Simulation summary

Within the RPA on a reaction (on r²SCAN's orbitals), Zn5TeSe4 (I-4m2) is found to have an energy cost of releasing solid selenium (RPA) of 1.77 eV per Se atom. Within the RPA on a reaction (on r²SCAN's orbitals), defect chalcopyrite zinc gallium selenide (I-4, #82) is found to have an energy cost of releasing solid selenium (RPA) of 1.03 eV per Se atom. Within the RPA on a reaction (on r²SCAN's orbitals), Rb2TeSe4 (C2/m, #12) is found to have an energy cost of releasing solid selenium (RPA) of 0.11 eV per Se atom. Cu2Al2Se3S (C2, #5) was studied in the RPA on a reaction (on r²SCAN's orbitals), where its energy cost of releasing solid selenium (RPA) equals 1.31 eV per Se atom. Pb2GeTeSe2 (P3m1) was studied in the RPA on a reaction (on r²SCAN's orbitals), where its energy cost of releasing solid selenium (RPA) equals 0.17 eV per Se atom. defect chalcopyrite cadmium gallium selenide was studied in the RPA on a reaction (on r²SCAN's orbitals), where its energy cost of releasing solid selenium (RPA) equals 1.08 eV per Se atom.